Ho2CuB4O10 (space group P2_1/c) by DFT (r2SCAN) -> cV(298 K) 0.419 J/(g K)
SrSc2F8 (space group C2/m), at 300 K by DFT (r2SCAN) -> κ_lat (a axis) 3.4 W/(m·K), phonon thermal conductivity along b 2.7 W/(m·K), phonon thermal conductivity parallel to c 3.4 W/(m·K)